| compound | space group | theory | result |
|---|---|---|---|
| NiBa2As2 | I4/mmm | PBEsol | N(E) within ~0.2 eV of E_F 0.889 states/eV per atom; spin polarization near E_F -19.63 %; maximum local spin moment 0.498 μB |
| Ru2Mo | C2/m | PBEsol | cell volume per atom 14 Å3/atom |
| Ni8RuFe3 | C2/m | MACE-MPA-0 (machine-learned potential) | cell volume per atom 11 Å3/atom |
| Co4NbTa | P-3m1 | rMGGAC | N(E) within ~0.4 eV of E_F 1.039 states/eV per atom; spin polarization near E_F -17.90 %; maximum local spin moment 1.882 μB |